{"formula": "monoclinic HfO2", "sg": "P2_1/c, monoclinic", "case": "W_Hf-Sn_Hf pair, charge -2, spin 1, about C1 symmetry, nucleus: W with 7 O at 1.97 to 2.21 Å, part of the defect and with the most spin", "xc": "HSE", "remark": "transition-metal guests' couplings missed their lab check; much of the isotropic part may be the PAW potential's error; the PAW potential made test molecules' isotropic parts too large; the orbital term is left out, and may be large; the isotropic part lacks core polarization; in a test radical the isotropic part was over 25% off the all-electron value", "smallest-magnitude principal value of A(¹⁸³W) [MHz]": -159, "principal ¹⁸³W hyperfine coupling constant (second largest in magnitude) [MHz]": -179, "tungsten-183 hyperfine interaction tensor eigenvalue of greatest magnitude [MHz]": -198}